We ran r²SCAN on HSE06 geometries on F on O's site next to Lu on Hf's site in monoclinic HfO2 (P21/c) (charge +1, spin 1/2, on the O site with 3 Hf at a mean 2.08 Å, about C1 symmetry, nucleus: Hf with 7 O at 2.04 to 2.26 Å, 3.51 Å from the atom with the most spin) (remark: the isotropic part lacks core polarization) and found that its isotropic hyperfine coupling constant of ¹⁷⁷Hf is -5.29 MHz and its dipolar ¹⁷⁷Hf hyperfine coupling constant T (A∥ = a_iso + 2T) is 0.06 MHz.